Compound, Symmetry, System, Theory, Cell volume per atom [A^3/atom]
ordered Hf₀.₇₅Zr₀.₂₅S₀.₇₅Se₁.₂₅, No. 156, +2.4% biaxial strain parallel to (0001), PET-OMAD-S+D3(BJ) (machine-learned potential), 22.4